{"compound": "formation of the NH2⁺ fragment ion via e⁻ + Ni(NH2) → Ni + NH2⁺ + 2e⁻ in the gas phase", "method": "PBE0-D3(BJ)//ωB97X-D3(BJ)", "remark": "not checked against measurements; the double hybrid and the other functionals disagree", "Eth (thermochemical, 0 K) [eV]": 13.74}
{"compound": "4H-SiC", "system": "vacancy–fluorine complex (V_{Si}–F_{C}), hexagonal (h) Si site and quasicubic (k) C site, spin moment 2 μB (q = +1) and 1 μB (q = 0), metastable at q = 0", "method": "DD-r2SCAN", "remark": "such barriers missed their lab check, and real ones can be far lower", "Marcus electron-capture barrier, q = +1 [eV]": 0.98, "hole capture barrier Eb (classical, CCD, initial charge state q = 0) [eV]": 2.02, "ΔEb for h⁺ capture (Marcus), initial charge state 0 [eV]": 1.54}
{"compound": "hexagonal WC", "space_group": "#187", "system": "shear displacement by [0001] across the (01-10) plane", "method": "RPBE on r2SCAN geometries", "remark": "not checked against measurements", "γ_usf with in-plane atomic positions held fixed and relaxation along the plane normal [mJ/m²]": 2801}
{"compound": "orthorhombic TiSi2", "space_group": "#70", "system": "indium at the silicon position, rich conditions defined by equilibrium with the elemental solids or by vacancy formation energies falling to zero, other intermetallic or compound phases disregarded", "method": "PBEsol on r2SCAN geometries", "remark": "not checked against measurements", "E_sol(In), Ti-rich, μ_In = E_bulk(In) [eV]": 0.96, "E_sol(In), Si-rich, μ_In = E_bulk(In) [eV]": 1.96}
{"compound": "Al-doped m-Hf0.5Zr0.5O2 (P21/c), 6.25 cat% Al, with 1.56% compensating O vacancies", "system": "coherent with the (111) plane of the polar phase at -2% biaxial strain, in its own most stable orientation, one SQS supercell (Hf15Zr15Al2O63)", "method": "r²SCAN", "remark": "not checked against measurements; the monoclinic phase is strongly distorted", "shortest pseudocubic lattice parameter [Å]": 5.037, "intermediate pseudocubic lattice parameter [Å]": 5.163, "maximum pseudocubic lattice parameter [Å]": 5.340}
{"compound": "first-order saddle point along the gas-phase oxidative-addition pathway from Mo(CO)5 + SiH2Cl2 to MoH(SiHCl2)(CO)5", "system": "along the singlet reaction coordinate", "method": "ωB97X-V", "imag. freq. (abs. value) [1/cm]": 32, "Hirshfeld fragment charge (first reactant) [e]": 0.13}
{"compound": "non-crystalline InGaZnO4", "system": "O atom (bonded to 2 In and 1 Zn; 3.34 Å from the defect) at an O vacancy holding two H (charge 0; as one H on metal and a hydroxyl; the missing O was bonded to 3 In; nearest metals In at 2.0 Å, In at 2.1 Å, In at 2.3 Å, Zn at 3.0 Å and Zn at 3.2 Å)", "method": "r²SCAN", "remark": "not checked against measurements; a learned potential made the glass; it may ionize in a larger cell; includes a lasting rearrangement of the glass; with the core hole its sign may differ", "O 1s binding energy shift in the initial-state approximation, relative to the O mean in the pristine film [eV]": -0.61, "ΔEB(O 1s, initial state) with respect to the same site in the defect-free cell [eV]": -0.10}
{"compound": "clean Cu(111) surface", "system": "reaction [C4H9S]* + HfCpCl3 → Cl* + [C4H9S]Hf(C5H5)Cl2 (HfCpCl3 = trichloro(cyclopentadienyl)hafnium) at a full inhibitor layer of butanethiol (bound by BuSH → C4H9S* + ½ H2; 6.1 per nm²), less one molecule per cell,, surface cell area 1.48 nm², p = 10 Pa", "method": "transition-state theory on optB88-vdW//r2SCAN+rVV10", "remark": "not checked against measurements; from a constrained structure, not a true saddle; the top may be a constrained point on the way into the layer; with estimated vibrations", "log10 of the net turnover frequency in s⁻¹ at 150 °C, neglecting competing reactions": -17.5, "log10 of the net turnover frequency in s⁻¹ at 250 °C, neglecting competing reactions": -14.4, "log10 of the net turnover frequency in s⁻¹ at 350 °C, neglecting competing reactions": -12.3}
{"compound": "gaseous MeCHO", "system": "name: acetaldehyde", "method": "ωB97M-V//ωB97X-D3(BJ)", "vertical ionization potential [eV]": 10.18, "adiabatic ionization energy [eV]": 10.07}
{"compound": "reaction InH(OH)(g) → InH(g) + OH(g)", "method": "B2GP-PLYP-D3(BJ)//ωB97X-D3(BJ)", "remark": "not checked against measurements", "bond dissociation energy at 0 K [eV]": 2.40}
{"compound": "the reaction CH3CO* → CH3* + CO* on Pt(111)", "method": "harmonic transition-state theory on optB88-vdW//rev-vdW-DF2", "remark": "the same calculation in rev-vdW-DF2 missed its lab check on barriers", "200 °C forward rate constant, log10(k/s⁻¹)": -0.8, "300 °C forward rate constant, log10(k/s⁻¹)": 1.7, "400 °C forward rate constant, log10(k/s⁻¹)": 3.4, "log₁₀(k_−1/s⁻¹), reverse step, per site with θ = 1 for each reacting adsorbate, T = 300 °C": -4.2}
{"compound": "vacant O site in amorphous In–Ga oxide (In:Ga = 2:1)", "system": "structure 2, 180 atoms per cell", "method": "r2SCAN + transition-state theory", "remark": "a learned potential made the glass; not checked against measurements; the highest saddle's energy is only estimated", "log10 diffusion coefficient (cm²/s) of the defect with charge +2 at T = 100 °C": -17.2, "log10 diffusion coefficient (cm²/s) of the defect with charge +2 at T = 200 °C": -13.8, "log10 diffusion coefficient (cm²/s) of the defect with charge +2 at T = 300 °C": -11.7, "log10 diffusion coefficient (cm²/s) of the defect with charge +2 at T = 400 °C": -10.2}
{"compound": "H-covered GaN(0001), with one Mg atom in the nearest like top site that isn't bonded to the site", "system": "reaction H* + H* → H2(g) (recombinative desorption) at two neighbouring top atoms (Ga-H and Ga-H), H coverage of 3/4 monolayer, surface supercell of 1.05 nm²", "method": "rev-vdW-DF2//r2SCAN+rVV10", "remark": "not checked against measurements; other bonds change too; the surface rearranged as it relaxed", "reaction energy to the separated products [eV]": 0.23, "reaction energy to the adsorbed products, before desorption [eV]": 0.09, "energy cost of desorbing the gaseous product from the surface [eV]": 0.14}
{"compound": "GaAs", "system": "copper at the gallium position, [defect] = 1×10²⁰ cm⁻³, q = -2, ignoring scattering from mobile carriers", "method": "HSE06 (partly with r2SCAN force constants) + T-matrix and Boltzmann transport", "remark": "the same calculation in r2SCAN missed its lab check on dopants that give free carriers; the change in the bonds probably reaches beyond the atoms calculated", "average defect scattering rate of 0.5 THz phonons from mass contrast alone [ns⁻¹]": 8.2e-05, "average defect scattering rate of 1 THz phonons from mass contrast alone [ns⁻¹]": 0.0016, "average defect scattering rate of 1.5 THz phonons from mass contrast alone [ns⁻¹]": 0.012, "average defect scattering rate of 2 THz phonons from mass contrast alone [ns⁻¹]": 0.095, "average defect scattering rate of 3 THz phonons from mass contrast alone [ns⁻¹]": 0.39, "average defect scattering rate of 4 THz phonons from mass contrast alone [ns⁻¹]": 0.057}
{"compound": "rutile TiO2/ZrO2 (001) superlattice", "system": "1 and 3 cation planes in turn, stress-free, space group Cmmm, the ideal rutile cell's axes a ≤ b, single domain at 0 K and fixed strain", "method": "r2SCAN+rVV10 with PBEsol's Born charges and ε∞", "remark": "this method missed its lab check; undoped rutile TiO2 comes out much too soft", "smallest principal component of the static permittivity tensor": 59.9, "intermediate principal static relative permittivity": 62.5, "maximum static dielectric eigenvalue ε_max": 78.6}
{"compound": "reactant complex of the gas-phase ligand exchange Ni(tmeda)Cl2 + BH3 → NiH(tmeda)Cl + BH2Cl", "system": "triplet; tmeda: tetramethylethylenediamine", "method": "ωB97X-D3(BJ)", "ΔS(298 K, 1 bar) relative to separated reactants [J/(mol K)]": -141.8, "Hirshfeld fragment charge (first reactant) [e]": 0.37, "total spin population on the atoms of the first reactant": 2.00}
{"compound": "clean Ru(0001) surface", "system": "reaction HfCp(NMe2)3 → Hf(C5H5)(NMe2)2* + NMe2* (HfCp(NMe2)3 = (cyclopentadienyl)tris(dimethylamido)hafnium) at a full inhibitor layer of C6H6 (bound by C6H6 → C6H6*; 2.5 per nm²), surface cell area 1.57 nm², p = 10 Pa", "method": "transition-state theory on r2SCAN+rVV10", "remark": "not checked against measurements; includes a rearrangement of the surface; the inhibitors move aside, over an unknown barrier; the product can fall back, so it assumes a further step that takes 1 s; with estimated vibrations", "log10 of the net turnover frequency in s⁻¹ at 150 °C, neglecting competing reactions": -38.5, "log10 of the net turnover frequency in s⁻¹ at 250 °C, neglecting competing reactions": -35.1, "log10 of the net turnover frequency in s⁻¹ at 350 °C, neglecting competing reactions": -32.7}
{"compound": "gaseous AlCl2(OMe)", "system": "name: dichloro(methoxo)aluminium", "method": "ωB97M-V without VV10//ωB97X-D3(BJ)", "total dipole moment [D]": 1.71}
{"compound": "amorphous HfO2 with 6.7×10¹⁴ F atoms/cm²", "system": "ligand transfer F* + Hacac → acac* + HF, which hands acac to a top Hf atom (originally bonded to 5 F and 1 O), surface unit cell of 1.19 nm²", "method": "r2SCAN+rVV10", "remark": "one patch of a glass that a learned potential made; the product has a lower form; the surface is metastable, as it has a lower form", "ZPE(separated products) − ZPE(separated reactants) [eV]": -0.12}
{"compound": "near-interfacial V_O defect containing 2 added H atoms, a-Al2O3 on a-InGa3Zn2O8", "system": "1.1 Å into the a-InGa3Zn2O8 from interface 1", "method": "HSE06", "remark": "one site in one model; the passivant doesn't stay bonded at the defect", "integrated spin density in charge state +4 [μ_B]": 0.00}
{"compound": "cubic NbN", "space_group": "#225", "system": "shear plane (111), shear direction [11-2], remaining stresses zero", "method": "r²SCAN", "remark": "this method missed its lab check; in r2SCAN the structure is unstable, or nearly so, even before it's strained; earlier instabilities weren't tested", "ideal shear strength τ_max (first peak of true stress vs. strain) [GPa]": 10.7, "theoretical strength as a fraction of the shear modulus (τth/μ)": 0.080}
{"compound": "interstitial F in the subsurface of Ni/Si-terminated NiSi(111)", "system": "axes b < a < c, the most weakly bound atom of an adsorbed layer of 5.2 F atoms/nm² (4 per cell), with the others left on the surface, most stable site 2.15 to 4.3 Å deep", "method": "rev-vdW-DF2", "remark": "this method missed its lab check on pure metals", "energy relative to the F adatom [eV]": 3.57}
{"compound": "substrate-free Hf0.5Zr0.5O2 film with a thickness of 6 cation layers, cut parallel to the (001) plane of the polar Pca21 crystal", "system": "polar axis along c, alternating Hf/Zr layers, substitution of 2 F for one O, 1 per face per 26 Å² cell, face polarity labels taken from the as-cut slab", "method": "PBEsol on r2SCAN+rVV10 geometries", "remark": "not checked against measurements; the film left that phase as it relaxed, and what it became depends on the search; rough, as the bare film leaves this phase", "reaction energy ΔEr of the pristine film with HF, releasing H2O, per O replaced by 2 F (negative if favourable) [eV]": -2.546}
{"compound": "gas-phase electron-impact dissociative ionization Ir(O2CH)2 + e⁻ → O2CH⁺ (rearranged) + Ir(O2CH) + 2e⁻", "method": "B2GP-PLYP-D3(BJ)//ωB97X-D3(BJ)", "remark": "not checked against measurements; a ground state's spin is unsure", "Eth (thermochemical, 0 K) [eV]": 12.55}
{"compound": "V_O near the a-SiO2/a-InGaZnO4 interface", "system": "a-InGaZnO4 side, 3.3 Å from interface 1, local coordination 1 Ga + 1 In + 2 Zn", "method": "HSE06", "remark": "one site in one model; one charge is only metastable; the glass itself may hold the carrier; includes a wider rearrangement of the stack; not converged with the cell's size; a lower structure may be missing; this method missed its lab check", "+2/+1 trap level above the valence band edge of amorphous InGaZnO4 [eV]": 3.10, "trap level (+2/+1) below EC of a-InGaZnO4 [eV]": -0.47, "+2/+1 trap level above the valence band edge of amorphous SiO2 [eV]": 3.47, "trap level (+2/+1) below EC of a-SiO2 [eV]": 4.01, "+2/0 trap level above the valence band edge of amorphous InGaZnO4 [eV]": 2.88, "trap level (+2/0) below EC of a-InGaZnO4 [eV]": -0.26}
{"compound": "gas-phase reaction e + ICl3 → ICl2 + Cl⁺ + 2e", "method": "r2SCAN-D4//ωB97X-D3(BJ)", "remark": "not checked against measurements", "Eth (thermochemical, 0 K) [eV]": 14.63}
{"compound": "O vacancy near an interface of the HfO2/SiO2/Si(001) stack", "system": "0.3 Å into the Si from interface 1, the upper (001) face of Si against SiO2, total charge 0, reaction: Si-Si + H2O → Si-OH + H-Si", "method": "r2SCAN+rVV10", "remark": "one path at one site in one model; not checked against measurements", "energy of the reaction-path starting point relative to the neutral site and H2O at infinite separation [eV]": -1.84, "apparent activation energy relative to the separated neutral site and gas-phase H2O [eV]": 1.39, "relative energy of the final state (zero: separated neutral site and H2O gas molecule) [eV]": -0.21}
{"compound": "H abstraction from adsorbed cyclo[CH2CH2CH2CH2CH2CH] giving adsorbed cyclo[CH2CH2CH2CH2CHCH] and adsorbed H on Ru/Si-terminated CsCl-type RuSi(110)", "method": "rev-vdW-DF2", "remark": "not checked against measurements", "reaction energy at infinite separation of the adsorbed species [eV]": 0.07}
{"compound": "gaseous MgEt(OH)", "system": "name: ethyl(hydroxo)magnesium", "method": "PBE0-D3(BJ)//ωB97X-D3(BJ)", "remark": "not checked against measurements", "vertical ionization potential [eV]": 8.88, "adiabatic ionization energy [eV]": 8.15, "EA (adiabatic) [eV]": 0.31, "vertical detachment energy (VDE) of the anion [eV]": 0.74}
{"compound": "gaseous GaH2(OSiMe3)⁻", "system": "doublet, anion of: dihydrido(trimethylsiloxo)gallium", "method": "ωB97X-D3(BJ)", "charge on the Ga atom from Hirshfeld population analysis (HPA) [e]": -0.03, "lowest Hirshfeld charge on a terminal H atom bonded to the central Ga [e]": -0.21, "most positive Hirshfeld partial charge on a single terminal H at the Ga centre [e]": -0.20, "Hirshfeld charge on the trimethylsiloxo ligand [e]": -0.55, "integrated spin density on the Ga atom (Hirshfeld partitioning)": 0.78, "Hirshfeld spin density on each terminal H of the central Ga atom": 0.07}
{"compound": "the reaction MoOCl2* → MoCl2* + O* on Mo/Si-terminated tetragonal MoSi2(110)", "method": "harmonic transition-state theory on r2SCAN+rVV10//rev-vdW-DF2", "remark": "the same calculation in rev-vdW-DF2 missed its lab check on barriers", "200 °C forward rate constant, log10(k/s⁻¹)": 5.5, "300 °C forward rate constant, log10(k/s⁻¹)": 6.9, "400 °C forward rate constant, log10(k/s⁻¹)": 7.8, "log₁₀(k_−1/s⁻¹), reverse step, per site with θ = 1 for each reacting adsorbate, T = 300 °C": 5.6}
{"compound": "a-SiO2 slab with 4.1 surface OH per nm²", "system": "reaction O-H* + Ru(EtCp)2 → O-Ru(EtCp)* + EtCpH (Ru(EtCp)2 = bis(ethylcyclopentadienyl)ruthenium) at a full inhibitor layer of trimethoxy(propyl)silane (bound by Si(nPr)(OMe)3 + H* → SiC5H13O2* + CH4O; 2.8 per nm²), 1.45 nm² surface unit cell", "method": "r2SCAN+rVV10", "remark": "not checked against measurements; from a constrained structure, not a true saddle; one patch of a glass that a learned potential made; the slab has a lower form", "saddle-point energy relative to the isolated reactants [eV]": 6.15, "activation barrier from the adsorbed state [eV]": 6.81}